## tetragonal Ag₂Pt₅Fe (space group I4/mmm, tetragonal)
r2SCAN results
bare Drude plasma energy: 4.46 eV
lowest unscreened intraband plasma energy over electric-field directions: 3.89 eV
plasmonic quality factor −ε1/ε2 at 633 nm: 0.44
solar absorptance of an opaque sample: 31 %
visible light transmittance of a 10 nm film: 16 %
hyperbolic bandwidth: 0.00 eV

## tetragonal IrRh₃Ca₂As₄ (space group P4̄m2, tetragonal)
r2SCAN results
bare Drude plasma energy: 3.72 eV
lowest unscreened intraband plasma energy over electric-field directions: 1.59 eV
energy of the lowest plasmon mode: 18.63 eV
plasmonic quality factor −ε1/ε2 at 633 nm: 0.43
solar absorptance of an opaque sample: 44 %
visible light transmittance of a 10 nm film: 37 %

## tetragonal Fe₃Ge (space group I4/mmm, tetragonal)
r2SCAN results
bare Drude plasma energy: 6.23 eV
energy of the lowest plasmon mode: 18.89 eV
plasmonic quality factor −ε1/ε2 at 633 nm: 0.24
solar absorptance of an opaque sample: 38 %
visible light transmittance of a 10 nm film: 30 %
hyperbolic bandwidth: 0.00 eV

## orthorhombic Au₃AgLa₃ (space group Imm2, orthorhombic)
r2SCAN results
bare Drude plasma energy: 3.25 eV
lowest unscreened intraband plasma energy over electric-field directions: 2.44 eV
energy of the lowest plasmon mode: 11.57 eV
plasmonic quality factor −ε1/ε2 at 633 nm: 0.67
solar absorptance of an opaque sample: 39 %
visible light transmittance of a 10 nm film: 40 %

## LiSrGe2 (space group Pnma)
r2SCAN results
bare Drude plasma energy: 3.13 eV
lowest unscreened intraband plasma energy over electric-field directions: 1.37 eV
energy of the lowest plasmon mode: 1.30 eV
onset of interband transitions: 0.43 eV
transparency window width above the plasmon energy: 0.00 eV
solar absorptance of an opaque sample: 61 %

## orthorhombic Zn₆Ag₆La (space group Immm, orthorhombic)
r2SCAN results
bare Drude plasma energy: 5.01 eV
lowest unscreened intraband plasma energy over electric-field directions: 4.94 eV
energy of the lowest plasmon mode: 9.17 eV
plasmonic quality factor −ε1/ε2 at 633 nm: 1.0
solar absorptance of an opaque sample: 26 %
visible light transmittance of a 10 nm film: 29 %

## rhombohedral SnIn₄CaS₈ (space group R3m, rhombohedral)
r2SCAN+rVV10 results
bare Drude plasma energy: 1.65 eV
lowest unscreened intraband plasma energy over electric-field directions: 1.52 eV
energy of the lowest plasmon mode: 0.64 eV
onset of interband transitions: 0.69 eV
transparency window width above the plasmon energy: 0.05 eV
solar absorptance of an opaque sample: 79 %

## orthorhombic IrRu₂LaB₂ (space group Cmmm, orthorhombic)
r2SCAN results
bare Drude plasma energy: 4.45 eV
lowest unscreened intraband plasma energy over electric-field directions: 3.65 eV
energy of the lowest plasmon mode: 13.66 eV
solar absorptance of an opaque sample: 46 %
visible light transmittance of a 10 nm film: 29 %
hyperbolic bandwidth: 0.00 eV

## tetragonal Ir₄EuB₄ (space group P4₂/n, tetragonal)
r2SCAN results
bare Drude plasma energy: 2.11 eV
lowest unscreened intraband plasma energy over electric-field directions: 1.12 eV
energy of the lowest plasmon mode: 19.58 eV
solar absorptance of an opaque sample: 51 %
visible light transmittance of a 10 nm film: 26 %
hyperbolic bandwidth: 0.00 eV

## tetragonal AlAu₁₂Ag₃ (space group P4/mmm, tetragonal)
r2SCAN results
bare Drude plasma energy: 7.26 eV
lowest unscreened intraband plasma energy over electric-field directions: 6.90 eV
plasmonic quality factor −ε1/ε2 at 633 nm: 3.9
solar absorptance of an opaque sample: 20 %
visible light transmittance of a 10 nm film: 56 %
hyperbolic bandwidth: 0.00 eV

## tetragonal GaZn₃Pt₄Sr₂ (space group P4̄m2, tetragonal)
r2SCAN results
bare Drude plasma energy: 4.27 eV
lowest unscreened intraband plasma energy over electric-field directions: 3.20 eV
energy of the lowest plasmon mode: 11.51 eV
plasmonic quality factor −ε1/ε2 at 633 nm: 0.51
solar absorptance of an opaque sample: 36 %
visible light transmittance of a 10 nm film: 29 %

## tetragonal PdRuNi₂ (space group P4/mmm, tetragonal)
r2SCAN results
bare Drude plasma energy: 5.61 eV
lowest unscreened intraband plasma energy over electric-field directions: 4.68 eV
energy of the lowest plasmon mode: 8.80 eV
plasmonic quality factor −ε1/ε2 at 633 nm: 0.91
solar absorptance of an opaque sample: 21 %
visible light transmittance of a 10 nm film: 13 %

## La2PTe (space group R-3m)
r2SCAN+rVV10 results
bare Drude plasma energy: 3.50 eV
lowest unscreened intraband plasma energy over electric-field directions: 2.76 eV
energy of the lowest plasmon mode: 1.45 eV
transparency window width above the plasmon energy: 0.00 eV
solar absorptance of an opaque sample: 65 %
visible light transmittance of a 10 nm film: 63 %

## tetragonal AuIrHf (space group I4mm, tetragonal)
r2SCAN results
bare Drude plasma energy: 2.79 eV
lowest unscreened intraband plasma energy over electric-field directions: 2.25 eV
energy of the lowest plasmon mode: 11.74 eV
solar absorptance of an opaque sample: 52 %
visible light transmittance of a 10 nm film: 33 %
hyperbolic bandwidth: 0.00 eV

## orthorhombic In₃Zn₂Ba₃ (space group Cmcm, orthorhombic)
r2SCAN results
bare Drude plasma energy: 2.32 eV
lowest unscreened intraband plasma energy over electric-field directions: 1.95 eV
energy of the lowest plasmon mode: 10.00 eV
solar absorptance of an opaque sample: 46 %
visible light transmittance of a 10 nm film: 26 %
hyperbolic bandwidth: 0.00 eV

## orthorhombic CoFe₇ (space group Immm, orthorhombic)
r2SCAN results
bare Drude plasma energy: 6.29 eV
lowest unscreened intraband plasma energy over electric-field directions: 6.02 eV
energy of the lowest plasmon mode: 7.04 eV
plasmonic quality factor −ε1/ε2 at 633 nm: 0.08
solar absorptance of an opaque sample: 39 %
visible light transmittance of a 10 nm film: 25 %

## cubic Rh₇La₄Sb₆ (space group Im3̄m, cubic)
r2SCAN results
bare Drude plasma energy: 2.17 eV
energy of the lowest plasmon mode: 14.96 eV
solar absorptance of an opaque sample: 48 %
visible light transmittance of a 10 nm film: 34 %
⟨ε2^inter⟩ (800–2500 nm): 35

## Mn2Pt5Cu (space group I4/mmm)
r2SCAN results
bare Drude plasma energy: 5.38 eV
lowest unscreened intraband plasma energy over electric-field directions: 4.76 eV
plasmonic quality factor −ε1/ε2 at 633 nm: 0.07
solar absorptance of an opaque sample: 36 %
visible light transmittance of a 10 nm film: 17 %
hyperbolic bandwidth: 0.00 eV

## trigonal Zn₂PdSc₃ (space group P3̄m1, trigonal)
r2SCAN results
bare Drude plasma energy: 4.51 eV
lowest unscreened intraband plasma energy over electric-field directions: 4.06 eV
energy of the lowest plasmon mode: 13.03 eV
plasmonic quality factor −ε1/ε2 at 633 nm: 0.13
solar absorptance of an opaque sample: 44 %
visible light transmittance of a 10 nm film: 41 %

## orthorhombic SnCu₅ (space group Cmmm, orthorhombic)
r2SCAN results
bare Drude plasma energy: 8.10 eV
lowest unscreened intraband plasma energy over electric-field directions: 7.96 eV
energy of the lowest plasmon mode: 13.65 eV
plasmonic quality factor −ε1/ε2 at 633 nm: 1.5
solar absorptance of an opaque sample: 23 %
visible light transmittance of a 10 nm film: 40 %

## hexagonal In₃AgRh₂Mg₃ (space group P6̄2m, hexagonal)
r2SCAN results
bare Drude plasma energy: 4.60 eV
lowest unscreened intraband plasma energy over electric-field directions: 4.03 eV
energy of the lowest plasmon mode: 11.83 eV
plasmonic quality factor −ε1/ε2 at 633 nm: 0.18
solar absorptance of an opaque sample: 38 %
visible light transmittance of a 10 nm film: 32 %

## orthorhombic Au₃Mg (space group Cmcm, orthorhombic)
r2SCAN results
bare Drude plasma energy: 5.39 eV
lowest unscreened intraband plasma energy over electric-field directions: 4.83 eV
plasmonic quality factor −ε1/ε2 at 633 nm: 2.3
solar absorptance of an opaque sample: 21 %
visible light transmittance of a 10 nm film: 39 %
hyperbolic bandwidth: 0.00 eV

## tetragonal SnSbTe₂ (space group P4/mmm, tetragonal)
r2SCAN+rVV10 results
bare Drude plasma energy: 6.68 eV
lowest unscreened intraband plasma energy over electric-field directions: 6.63 eV
energy of the lowest plasmon mode: 5.53 eV
plasmonic quality factor −ε1/ε2 at 633 nm: 1.1
solar absorptance of an opaque sample: 21 %
visible light transmittance of a 10 nm film: 18 %

## SrIr12B6 (space group R-3m)
r2SCAN results
bare Drude plasma energy: 2.92 eV
lowest unscreened intraband plasma energy over electric-field directions: 2.77 eV
energy of the lowest plasmon mode: 22.13 eV
solar absorptance of an opaque sample: 42 %
visible light transmittance of a 10 nm film: 18 %
hyperbolic bandwidth: 0.00 eV

## orthorhombic ordered Hf₀.₅Zr₀.₅Al (space group Amm2, orthorhombic)
r2SCAN results
bare Drude plasma energy: 4.62 eV
lowest unscreened intraband plasma energy over electric-field directions: 3.40 eV
energy of the lowest plasmon mode: 16.65 eV
solar absorptance of an opaque sample: 47 %
visible light transmittance of a 10 nm film: 29 %
hyperbolic bandwidth: 0.00 eV

## Sr2YZrAs4 (space group P2/m)
r2SCAN+rVV10 results
bare Drude plasma energy: 2.77 eV
lowest unscreened intraband plasma energy over electric-field directions: 2.19 eV
energy of the lowest plasmon mode: 15.32 eV
solar absorptance of an opaque sample: 62 %
visible light transmittance of a 10 nm film: 44 %
hyperbolic bandwidth: 0.00 eV

## orthorhombic Au₄SrSi (space group Cmcm, orthorhombic)
r2SCAN results
bare Drude plasma energy: 3.78 eV
lowest unscreened intraband plasma energy over electric-field directions: 3.24 eV
plasmonic quality factor −ε1/ε2 at 633 nm: 0.83
solar absorptance of an opaque sample: 33 %
visible light transmittance of a 10 nm film: 32 %
hyperbolic bandwidth: 0.00 eV

## Ru2AuAl3 (space group Cmmm)
r2SCAN results
bare Drude plasma energy: 4.20 eV
lowest unscreened intraband plasma energy over electric-field directions: 3.86 eV
solar absorptance of an opaque sample: 50 %
visible light transmittance of a 10 nm film: 27 %
⟨ε2^inter⟩ (800–2500 nm): 19

## orthorhombic Pd₅Mg₂Si (space group Pbam, orthorhombic)
r2SCAN results
bare Drude plasma energy: 3.53 eV
plasmonic quality factor −ε1/ε2 at 633 nm: 0.58
solar absorptance of an opaque sample: 36 %
visible light transmittance of a 10 nm film: 25 %
hyperbolic bandwidth: 0.00 eV
⟨ε2^inter⟩ (800–2500 nm): 45

## tetragonal Pd₂FeTi (space group P4/mmm, tetragonal)
r2SCAN results
bare Drude plasma energy: 4.06 eV
lowest unscreened intraband plasma energy over electric-field directions: 3.94 eV
energy of the lowest plasmon mode: 10.33 eV
solar absorptance of an opaque sample: 40 %
visible light transmittance of a 10 nm film: 12 %
hyperbolic bandwidth: 0.00 eV

## HfNiCuAl (space group F-43m)
r2SCAN results
bare Drude plasma energy: 3.89 eV
energy of the lowest plasmon mode: 16.56 eV
onset of interband transitions: 0.44 eV
plasmonic quality factor −ε1/ε2 at 633 nm: 0.03
solar absorptance of an opaque sample: 48 %
visible light transmittance of a 10 nm film: 37 %

## orthorhombic CuSeS (space group Pmn2₁, orthorhombic)
r2SCAN results
bare Drude plasma energy: 4.65 eV
lowest unscreened intraband plasma energy over electric-field directions: 4.18 eV
energy of the lowest plasmon mode: 19.55 eV
solar absorptance of an opaque sample: 52 %
visible light transmittance of a 10 nm film: 67 %
hyperbolic bandwidth: 0.00 eV